Computed values

According to DFT-PBEsol, silicon carbide (space group #187) (remark: doubtful: it includes the strain energy of another functional's geometry) has an energy relative to the R3m structure of 1239 meV/atom.